## Si(100)-(2×1):F with one F per dimer atom, etch step (*Si)2(*SiF)CF + HF(g) → (*Si)(*SiF)CHF + *SiF (HF breaking the C-Si back bond; C in place of the reacting Si atom), in-plane cell area of 1.18 nm²
transition-state theory on RPBE//r2SCAN+rVV10 results
remark: r2SCAN+rVV10 missed its lab check on barriers
decadic logarithm of the barrier-crossing frequency per vacant site in s⁻¹ from the gas at 1 Torr and 25 °C: -25.5
decadic logarithm of the barrier-crossing frequency per vacant site in s⁻¹ from the gas at 1 Torr and 250 °C: -13.3
decadic logarithm of the barrier-crossing frequency per vacant site in s⁻¹ from the gas at 1 Torr and 600 °C: -6.7

## H-covered AlN(0001)-2×2 with N adatoms, reaction Ga(CH3)3(g) + H* → Ga(CH3)2* + CH4(g) (exchange with a surface group; the molecule's C atom bonds to the surface group's H atom, and the rest of the molecule stays on the surface) at a surface N adatom, 1.00 nm² cell
transition-state theory on ωB97M-V//r2SCAN+rVV10 results
remark: not checked against measurements; a higher saddle may lie on the way
log10 of the number of barrier crossings per second per free site from the gas at 1 Torr, 1100 °C: -1.7
log10 of the number of barrier crossings per second per free site from the gas at 1 Torr, 1350 °C: -1.2
log10 of the number of barrier crossings per second per free site from the gas at 1 Torr, 1600 °C: -0.9
log10 of the rate coefficient in s⁻¹ for crossing the barrier out of the adsorbed state at 1100 °C: 6.8
log10 of the rate coefficient in s⁻¹ for crossing the barrier out of the adsorbed state at 1350 °C: 7.7
log10 of the rate coefficient in s⁻¹ for crossing the barrier out of the adsorbed state at 1600 °C: 8.4

## H-covered, 2×2-reconstructed GaP(001) surface, reaction In(CH3)3(g) + H* → In(CH3)2* + CH4(g) (exchange with a surface group; the molecule's C atom bonds to the surface group's H atom, and the rest of the molecule stays on the surface) at a surface P atom, 1.18 nm² periodic cell with one H atom on every dimer
transition-state theory on RPBE//r2SCAN+rVV10 results
remark: not checked against measurements
log10 of the number of barrier crossings per second per free site from the gas at 1 Torr, 400 °C: -5.0
log10 of the number of barrier crossings per second per free site from the gas at 1 Torr, 550 °C: -4.1
log10 of the number of barrier crossings per second per free site from the gas at 1 Torr, 700 °C: -3.4

## H-covered 4H-SiC(11-20), reaction SiH3(g) + H* → SiH4(g) (abstraction by a radical) at a surface Si atom, 1.07 nm² cell
transition-state theory on RPBE//r2SCAN+rVV10 results
remark: r2SCAN+rVV10 missed its lab check on barriers; a barrierless path may exist
log10 of the number of barrier crossings per second per free site from the gas at 1 Torr, 1100 °C: 4.5